Computed values

## fluorinated monoclinic HfO2(-111), with 18.3 F per nm², surface Hf atom (bonded to 3 O and 4 F, and to O of the adsorbate; 2.1 Å below the adsorbate-free surface's top heavy atom) beside intact adsorbed CF3COOH, coverage 0.76 per nm²
r²SCAN on r²SCAN+rVV10 geometries results
remark: the surface is metastable, as it has a lower form; a bond of the surface opens
ground-state QTAIM charge of Hf: 2.74 e
QTAIM charge of Hf in the presence of the core hole, including the hole's charge: 2.92 e